Mn5Fe (space group Amm2) by LAK (remark: doubtful: the average over energy may be far from the value at the Fermi level itself, and can even change the other way) → average DOS within approximately ±0.2 eV of the Fermi level 1.171 states/eV per atom
rock-salt SnSb (space group Fm-3m) by vdW-DF-C09 → average DOS within approximately ±0.2 eV of the Fermi level 0.449 states/eV per atom, mean magnitude of the group velocity on the Fermi surface 13.51 10⁵ m/s, polycrystalline shear modulus in the Voigt-Reuss-Hill approximation 27.23 GPa, Hill-averaged Young's modulus 70.35 GPa, Poisson's ratio (Voigt–Reuss–Hill average) 0.292, longitudinal wave speed c<sub>L</sub> in a polycrystal 3.675 km/s
Zr<sub>4</sub>N (zirconium nitride) (space group Cmce) by GAM → average DOS within approximately ±0.2 eV of the Fermi level 0.693 states/eV per atom
Cu-Co-Sn compound CuCo<sub>2</sub>Sn<sub>2</sub> (space group Pmma), biaxially strained by +1.6% in the (100) plane by optB88-vdW → average DOS within approximately ±0.2 eV of the Fermi level 0.707 states/eV per atom, spin polarisation in the vicinity of the Fermi level -19.61 %, largest local spin magnetic moment μ<sub>spin</sub> 0.340 Bohr magnetons
Fe<sub>5</sub>Ge (iron germanide) (space group P-3m1), biaxially strained by +0.5% in the (11-20) plane by DFT-PBEsol → average DOS within approximately ±0.2 eV of the Fermi level 0.831 states/eV per atom, spin polarisation in the vicinity of the Fermi level -21.11 %, largest local spin magnetic moment μ<sub>spin</sub> 2.374 Bohr magnetons, strain energy per atom 0.694 meV per atom, avg. in-plane stress (+ = tension) 1.847 GPa
MoB (space group I41/amd) by r²SCAN+rVV10+SOC → average DOS within approximately ±0.2 eV of the Fermi level 0.313 states/eV per atom
Ba-Pb-Bi compound BaPbBi<sub>2</sub> (space group Cmcm), cell parameters taken from BaSnBi<sub>2</sub> by DFT-r2SCAN (remark: doubtful) → average DOS within approximately ±0.2 eV of the Fermi level 0.395 states/eV per atom
Pd-Pt-In compound PdPt<sub>3</sub>In<sub>4</sub> (space group Im-3m), uniaxial strain ∥ [110]: +1.5% by HISS+SOC → average DOS within approximately ±0.2 eV of the Fermi level 0.279 states/eV per atom, strain energy per atom 0.612 meV per atom, axial stress under uniaxial loading (tensile positive) 0.932 GPa
Au-Pb-Bi compound AuPbBi (space group P3m1) by DFT-HSE06 → average DOS within approximately ±0.2 eV of the Fermi level 0.388 states/eV per atom, mean magnitude of the group velocity on the Fermi surface 11.11 10⁵ m/s
Ta-Mo-Co-Al compound TaMoCo<sub>4</sub>Al<sub>2</sub> (space group P4/mmm), biaxially strained by +1.5% in the (001) plane by WC → average DOS within approximately ±0.2 eV of the Fermi level 0.761 states/eV per atom, spin polarisation in the vicinity of the Fermi level -17.14 %, largest local spin magnetic moment μ<sub>spin</sub> 0.983 Bohr magnetons
Mg-Ti-Rh-Zn compound MgTiRh<sub>4</sub>Zn<sub>2</sub> (space group P4/mmm), applied [100]–[001] shear of +3.6% by DFT-r2SCAN → average DOS within approximately ±0.2 eV of the Fermi level 0.356 states/eV per atom, strain energy per atom 5.584 meV per atom, σ<sub>shear</sub> 3.561 GPa
δ2-molybdenum mononitride, applied [11-20]–[1-100] shear of +5.4% by MS2 → average DOS within approximately ±0.2 eV of the Fermi level 0.478 states/eV per atom, mean magnitude of the group velocity on the Fermi surface 6.778 10⁵ m/s
BiNi<sub>2</sub>GaO<sub>6</sub> (bismuth nickel gallium oxide) (space group R3) by vdW-DF-cx+U → average DOS within approximately ±0.2 eV of the Fermi level 0.394 states/eV per atom, spin polarisation in the vicinity of the Fermi level -26.77 %
Pb<sub>4</sub>N<sub>2</sub>HCl (space group R-3m) by r²SCAN+D3(BJ) → average DOS within approximately ±0.2 eV of the Fermi level 0.138 states/eV per atom
Hf6CuTeSe (space group P-6) by rMS-RPBEl → average DOS within approximately ±0.2 eV of the Fermi level 0.484 states/eV per atom
Cu<sub>2</sub>GaTiS<sub>4</sub> (copper gallium titanium sulfide) (space group I-4) by WC → average DOS within approximately ±0.2 eV of the Fermi level 0.356 states/eV per atom, spin polarisation in the vicinity of the Fermi level 98.95 %, largest local spin magnetic moment μ<sub>spin</sub> 0.871 Bohr magnetons
YSi2 (space group Fm-3m) by DFT-r2SCAN → average DOS within approximately ±0.2 eV of the Fermi level 0.528 states/eV per atom, mean magnitude of the group velocity on the Fermi surface 7.835 10⁵ m/s, energy relative to the I41/amd phase 797.0 meV per atom
La-Rh-In-Pb compound La<sub>2</sub>RhIn<sub>4</sub>Pb<sub>2</sub> (space group I4/mmm) by DFT-PBEsol → average DOS within approximately ±0.2 eV of the Fermi level 0.437 states/eV per atom, polycrystalline shear modulus in the Voigt-Reuss-Hill approximation 30.58 GPa, Hill-averaged Young's modulus 79.64 GPa, single-crystal elastic constant C11 117.7 GPa, single-crystal elastic constant C12 41.48 GPa, single-crystal elastic constant C13 38.22 GPa
ordered Mg<sub>0.5</sub>Zn<sub>0.5</sub>La<sub>2</sub>Ag (space group R-3m), uniaxial strain ∥ [0001]: +1% by DFT-PBEsol → average DOS within approximately ±0.2 eV of the Fermi level 1.131 states/eV per atom, strain energy per atom 0.597 meV per atom, axial stress under uniaxial loading (tensile positive) 0.697 GPa
KAu2PO4 (space group I-42m) by DFT (LDA) → average DOS within approximately ±0.2 eV of the Fermi level 0.108 states/eV per atom
Y-Ag-Ga compound YAg<sub>2</sub>Ga<sub>2</sub> (space group I4/mmm), cell parameters taken from YAg<sub>2</sub>Al<sub>2</sub> by DFT-r2SCAN → average DOS within approximately ±0.2 eV of the Fermi level 0.444 states/eV per atom
Ti-Mo-Al compound Ti<sub>3</sub>Mo<sub>2</sub>Al (space group P4/mmm), 12 GPa by v2-sregTM → average DOS within approximately ±0.2 eV of the Fermi level 0.992 states/eV per atom
AgIn3 (space group Pmmn) by DFT (LDA) → average DOS within approximately ±0.2 eV of the Fermi level 0.383 states/eV per atom
Ni<sub>5</sub>MgAs (nickel magnesium arsenide) (space group P4/mmm) by DFT-PBEsol → average DOS within approximately ±0.2 eV of the Fermi level 0.930 states/eV per atom